Calculated properties

reaction NbCl* + H* → Nb* + HCl* on Si-terminated NbSi2(10-12) by r2SCAN+rVV10//rev-vdW-DF2 (remark: this method puts whole depositions too far uphill; the surface itself rearranges) → reaction energy for separately adsorbed reactants and products 2.44 eV
clean GaN(10-10) slab, Cl atom (in C2H6ClSi; bonded to Si, and to Ga of the surface) of reacted SiMe3Cl (split into C2H6ClSi (on Ga and N) and CH3 (on Ga)), coverage = 1.01/nm2 by HSE06 ΔSCF on r2SCAN+rVV10 geometries (remark: not checked against measurements; other products may be lower) → Cl 2p3/2 BE shift (ref. Si-bonded Cl in TMCS gas) -0.08 eV
amorphous Si3N4 with 4.3 F and 4.3 NH per nm², reaction Hf(NMe2)4 → Hf(NMe2)3* + NMe2* (opening one of the surface's Si-N bonds; Hf(NMe2)4 = tetrakis(dimethylamido)hafnium), 1.16 nm² cell, gas at 10 Pa by transition-state theory on r2SCAN+rVV10 (remark: this method missed its lab check on sticking probabilities; crowded by its periodic images; its edge-sharing tetrahedra may be unusually reactive; one patch of a glass that a learned potential made; the product can fall back, so it assumes a further step that takes 1 s; the saddle may be that of another motion; the slab has a lower form) → lg(r_net / s⁻¹) per site, competing pathways excluded, T = 150 °C -1.5, lg(r_net / s⁻¹) per site, competing pathways excluded, T = 250 °C -4.5, lg(r_net / s⁻¹) per site, competing pathways excluded, T = 350 °C -6.5, lg(r_net / s⁻¹) per site, competing pathways excluded, T = 450 °C -7.9
low-density amorphous InGaZnO4 (4.75 g/cm³), O atom (bonded to 1 Ga and 2 Zn; 2.93 Å from the defect) at an O vacancy (charge +2; the missing O was bonded to 2 In and 1 Ga; nearest metals In at 2.1 Å, In at 2.3 Å, Ga at 2.7 Å, Ga at 3.3 Å and Ga at 3.9 Å) by HSE06 on r2SCAN geometries (remark: such values missed their lab check; a learned potential made the glass) → ¹⁷O quadrupole coupling C_Q (eQV_zz/h) 4.43 MHz
bare W(110), reaction Ru(dmbd)(CO)3 → C9H9O3Ru* + H* (by C-H scission; Ru(dmbd)(CO)3 = tricarbonyl(2,3-dimethylbutadiene)ruthenium), 1.13 nm² cell, gas at 10 Pa by transition-state theory on optB88-vdW//r2SCAN+rVV10 (remark: r2SCAN+rVV10 missed its lab check on sticking probabilities; with estimated vibrations) → activation energy for reaction out of the adsorbed state from the Arrhenius equation at 250 °C 0.90 eV, log10 of the forward rate constant from the adsorbed state (s⁻¹) at 250 °C 4.3, log10 of the reverse rate constant in s⁻¹ at 250 °C 3.5, log10 of the reaction probability at 250 °C 0.0
bcc W(110) metal-to-metal contact with an interfacial layer of melt-quenched Ti3SiN4, ca. 10 Å thick, most stable of 3 small samples, stacking sequence given bottom to top, close-packed rows aligned by RPBE (remark: the same calculation in r2SCAN missed its lab check; a learned potential made the glass) → rigid-separation work at the weakest cleavage plane 3.17 J/m2, W_sep (relaxed) at the weakest rigid cut 1.65 J/m2, rigid work of adhesion of the bottom W/Ti3SiN4 interface 5.88 J/m2, rigid W_sep of the interface between Ti3SiN4 and upper W 4.99 J/m2
gas-phase dissociative electron attachment e⁻ + MoCl4(NEtMe) → MoCl4 + NEtMe⁻ by ωB97M-V//ωB97X-D3(BJ) (remark: not checked against measurements) → E_th (thermochemical, 0 K) 1.14 eV
isolated neutral S–Kr atom pair, positive sign corresponds to δ+ on Kr, lowest electronic state obtained by scalar-relativistic r2SCAN → dipole moment μ at an interatomic distance of 3 Å 0.66 D, dipole moment μ at an interatomic distance of 3.25 Å 0.40 D
c-Si, H-C pair (H_{i}–C_{i}), charge 0, spin 1/2, about C1 symmetry, nucleus: Si with 4 Si at 2.33 to 2.36 Å, 3.69 Å from the atom with the most spin by PBEsol on HSE06 geometries → atomic spin population (Voronoi partitioning) 0.028 electrons
gas-phase dissociative ionization e⁻ + AlCl3(thf) → AlCl3⁺ + THF + 2 e⁻, thf: tetrahydrofuran by B2GP-PLYP-D3(BJ)//ωB97X-D3(BJ) (remark: not checked against measurements) → E_th (thermochemical, 0 K) 13.03 eV
HfO2 (Pca21), Si on Hf's site next to interstitial H, in its lowest form at each charge by hybrid DFT (HSE06) (remark: not checked against measurements) → CTL (+1/-1) referenced to the valence band edge, cell volume changed hydrostatically by -1.5% 3.755 eV, CTL (+1/-1) referenced to the valence band edge, cell volume changed hydrostatically by +1.5% 3.580 eV, thermodynamic transition level ε(+1/-1) relative to the valence band maximum under -2% biaxial strain in the (001) plane 3.837 eV, thermodynamic transition level ε(+1/-1) relative to the valence band maximum under +2% biaxial strain in the (001) plane 3.532 eV, (+1/-1) charge transition level above the VBM at -1% strain under uniaxial stress along [100] 3.620 eV, (+1/-1) charge transition level above the VBM at +1% strain under uniaxial stress along [100] 3.711 eV
the aqueous cleavage of the Si-Ge bond of SiHF2-GeH3 (a cluster model of SiGe) by HF, 3 further explicit waters, etchant at 1 mol/L, associative path by ωB97M-V/C-PCM//B3LYP-D4 (remark: this method missed its lab check; in ωB97M-V/SMD it lies below a neighboring minimum, so is no barrier from that side) → ΔG‡(TS1) vs. separated reactants (Si–F formation + H transfer, 25 °C) 31.7 kJ mol⁻¹
reaction TaH3(Cp)* → TaH2(Cp)* + H* on N-terminated ε-TaN(10-11) by r2SCAN+rVV10//rev-vdW-DF2 (remark: this method puts whole depositions too far uphill) → reaction energy for separately adsorbed reactants and products -0.52 eV
amorphous phase of In-Ga-Zn-O with 10:1:1 cation stoichiometry, O atom (bonded to 2 In and 1 Ga; 2.92 Å from the defect) at an O vacancy holding one H (charge +1; as H on metal; the missing O was bonded to 3 In; nearest metals In at 1.8 Å, In at 2.2 Å, In at 2.3 Å, In at 3.2 Å and In at 3.6 Å) by DFT (r2SCAN) (remark: not checked against measurements; a learned potential made the glass; without the cell's charged background, about 0.2 eV higher per unit of positive charge; with the core hole its sign may differ) → initial-state oxygen 1s core-electron binding energy minus its mean value in the film without defects 0.12 eV, initial-state ΔBE(O 1s) vs. the same atom without the defect 0.21 eV
a shorted capacitor of monoclinic (P21/c) Hf0.5Zr0.5O2 (001) between Si-ended CoSi2(001) electrodes, 8 cation planes thick, ordered alloy, clamped to the polar phase's lattice, twofold axis a along the polar phase's long axis, fluorite-type CoSi2 strained to fit the film, abrupt single-domain model, at the narrower of its two interfaces by r2SCAN+rVV10 (remark: not checked against measurements; the electrode is strained by up to 5.1%) → number of contacts per unit area between film Zr and electrode Si atoms 15.1 per nm², closest Zr(film)···Si(electrode) contact 3.05 Å, average Zr(film)–Si(electrode) bond length 3.25 Å
F-covered α-cristobalite SiO2(101) (4.9 F atoms/nm²), recoil ejection of O from the surface, kick 50° from the outward normal at a random open azimuth to the O atom, which has 2 O-Si bonds to the surface and lies 1.42 Å below the highest atom, 1.63 nm² cell at 0 K by HSE06 on r2SCAN geometries (remark: not checked against measurements) → rigid dissociation energy for loss of neutral O (no atoms relaxed) 9.27 eV
dissociative ionization of gaseous CHF2CHF2 into CHF2CF2 + H⁺ + 2 e⁻ by electron impact, parent molecule: 1,1,2,2-tetrafluoroethane by B2GP-PLYP-D3(BJ)//ωB97X-D3(BJ) (remark: this method's mean absolute error is over its lab check's limit) → E_th (thermochemical, 0 K) 17.88 eV
Rh(O2CH)(g) dissociating to Rh(g) and O2CH(g) by PBE0-D3(BJ)//ωB97X-D3(BJ) (remark: not checked against measurements; a ground state's spin is unsure; an atom's spin-orbit lowering may be too small) → bond dissociation energy at 0 K 3.51 eV
clean TiN(100) slab, O atom (bonded to H and O; donating an H bond to N) of intact adsorbed H2O2, coverage = 0.86/nm2 by r2SCAN ΔSCF on r2SCAN+rVV10 geometries (remark: its lab check passed, but had no case like this; at best metastable, as a reacted form is lower) → O 1s binding energy (referenced to the Fermi level, calibrated to one measured line) 532.25 eV
amorphous phase of In-Ga-Zn-O with 2:2:1 cation stoichiometry, O atom (bonded to 2 In and 1 Ga at 1.84 to 2.13 Å), pristine structure from quench run 4 by r2SCAN with semicore states (remark: such values missed their lab check; a learned potential made the glass) → ¹⁷O quadrupole coupling C_Q (eQV_zz/h) 4.02 MHz
gaseous SeMeCl⁻, doublet, anion of: chloro(methyl)selenium by ωB97X-D3(BJ) → distance between Se and C 1.942 Å, distance between Se and Cl 2.827 Å, C–Se–Cl angle 84 °
monoclinic ZrO2 (P21/c), vacancy of Zr, charge -3, spin 1/2, about C1 symmetry, nucleus: Zr with 7 O at 2.06 to 2.28 Å, 4.08 Å from the atom with the most spin by DD-PBE0 on HSE06 geometries (remark: this charge is never the stable one; the isotropic part lacks core polarization) → ⁹¹Zr dipolar hyperfine term T (A∥ = a_iso + 2T) -3.04 MHz
bare Cu(111), reaction [C4H10O3P]* + Ru(tmm)(CO)3 → [C4H10O3P]Ru(tmm)(CO)2* + CO (Ru(tmm)(CO)3 = tricarbonyl(trimethylenemethane)ruthenium) at a full inhibitor layer of butylphosphonic acid (bound by BuPO3H2 → PC4H10O3* + ½ H2; 5.4 per nm²), 1.48 nm² cell, gas at 10 Pa by transition-state theory on optB88-vdW//r2SCAN+rVV10 (remark: not checked against measurements; from a constrained structure, not a true saddle; with estimated vibrations) → log10 of the forward rate constant from the adsorbed state (s⁻¹) at 250 °C -39.2
Ga2O3 in the amorphous state, Ga atom (bonded to 4 O at 1.82 to 2.00 Å), pristine structure from quench run 4 by HSE06 on r2SCAN geometries (remark: such values missed their lab check; a learned potential made the glass) → NQCC C_Q for Ga-71 26.8 MHz
decomposition of surface-bound CH2CHC(O)CHCCHC to surface-bound CHCHC(O)CHCCHC and hydrogen adatom on Ru(0001) by rev-vdW-DF2 → C-H separation at the saddle point for the dissociating bond 1.60 Å, magnitude of the imaginary vibrational wavenumber at the saddle point, slab kept rigid 826 cm-1, net Bader charge of the adsorbate at the transition state -1.63 e, ZPE correction to the forward barrier -0.14 eV
wurtzite GaN with La on 16.7% of the cation sites, (0001) film at -3% biaxial strain, one quasi-random Ga40La8N48 cell, single domain by DFT (r2SCAN) (remark: not checked against measurements) → e33 piezoelectric coefficient 0.41 C/m², e31 piezoelectric coefficient -0.73 C/m², e15 piezoelectric coefficient -0.62 C/m², substrate-clamped piezoelectric coefficient (e31,f) -0.87 C/m²
polar orthorhombic (space group No. 29) Hf0.5Zr0.5O2 co-substituted with La (3.12% of cation sites) and Al (3.12% of cation sites) plus compensating O-site vacancies (1.56% of O sites), no applied stress, one quasirandom Hf15Zr15LaAlO63 supercell, single-domain homogeneous reversal, Pbcm-mediated, O crossing from one side of the cation planes to the other by DFT-LDA (remark: the same calculation in r2SCAN+rVV10 missed its lab check; real films switch at far lower fields) → homogeneous-switching coercive field from the path's steepest slope, forward 17.8 MV/cm, homogeneous-switching coercive field from the path's steepest slope, backward 15.5 MV/cm
NH2 on Cp-precovered Mo(110) (2.3 Cp/nm²), surface cell area 1.75 nm² by rev-vdW-DF2 (remark: this method missed its lab check on clean surfaces; the clean surface's cell may differ in width) → adsorption energy penalty vs. the clean surface (positive = weaker binding) 0.13 eV
reaction AlF* + H* → Al* + HF* on Al-terminated γ-TiAl(110) by RPBE//rev-vdW-DF2 (remark: this method puts whole depositions too far uphill) → reaction energy for separately adsorbed reactants and products 2.39 eV
gas-phase reaction Mo2I8 → 2 MoI4 by r2SCAN+rVV10//PBE0-D3(BJ) (remark: not checked against measurements; a ground state's spin is unsure) → reaction enthalpy for dissociation at 298 K 35.3 kJ mol⁻¹
gas-phase reaction SeH(NiPr2) → Se + HNiPr2 by ωB97M-V//PBE0-D3(BJ) (remark: not checked against measurements) → ΔH_298K for the reaction 107.8 kJ mol⁻¹, reaction free energy at 298 K and 1 bar 67 kJ mol⁻¹, reaction free energy at 500 K and 1 bar 40 kJ mol⁻¹, reaction free energy at 700 K and 1 bar 12 kJ mol⁻¹
B3 AlSb, Si at the Sb position (Si_{Sb}), optimal growth conditions for doping, Si at 0 eV and Sb at -0.48 eV on a chemical-potential scale where the pure elements are 0 by r2SCAN+rVV10 with HSE06 band edges + a hydrogenic model with r2SCAN's band mass (remark: not checked against measurements) → defect formation energy at the valence band maximum (q = 0) 1.19 eV